Sc₂InS₄ in C2/m, (201) slab by r²SCAN → E_surf 0.5 J/m^2
LaZn₁₁ in I4₁/amd, (100) slab by r²SCAN → E_surf 1.2 J/m^2
Lu₂WO₆ in P2/c, (013) slab by r²SCAN → E_surf 1.0 J/m^2
Ge2Te2Se in Cmc21, (130) surface by r2SCAN+rVV10 (remark: perhaps lowered by a distortion) → E_surf 0.3 J/m^2